InGaS2 (C2/m) was studied in rev-vdW-DF2, where its ΔH<sub>f</sub> equals -0.65 eV per atom.
Within DFT (r2SCAN), Ga<sub>2</sub>SiSe (No. 122) is found to have a ΔH<sub>f</sub> of -0.31 eV per atom.
Within DFT (r2SCAN), Zn<sub>3</sub>Y<sub>3</sub>InMg<sub>2</sub> (No. 38) is found to have a ΔH<sub>f</sub> of -0.43 eV per atom.
Within r²SCAN-L, MoW2VSe5Te3 (Pm) (remark: doubtful: it includes the strain energy of another functional's geometry) is found to have a ΔH<sub>f</sub> of -0.46 eV per atom.
ordered CaSe<sub>0.8</sub>Te<sub>0.2</sub> (No. 87) was studied in OFR2 (remark: doubtful: it includes the strain energy of another functional's geometry), where its ΔH<sub>f</sub> equals -2.05 eV per atom.
Within PBEsol+D3(BJ), CdGePAs (No. 9) (remark: doubtful: it includes the strain energy of another functional's geometry) is found to have a ΔH<sub>f</sub> of 0.00 eV per atom.
ordered Cd<sub>0.75</sub>Hg<sub>0.25</sub>S<sub>0.75</sub>Se<sub>0.25</sub> (No. 8) was studied in DFT (LDA) (remark: doubtful: it includes the strain energy of another functional's geometry), where its ΔH<sub>f</sub> equals -0.56 eV per atom.
InPd<sub>2</sub>Zr (No. 123) was studied in DFT (LDA) (remark: doubtful: it includes the strain energy of another functional's geometry), where its ΔH<sub>f</sub> equals -0.61 eV per atom.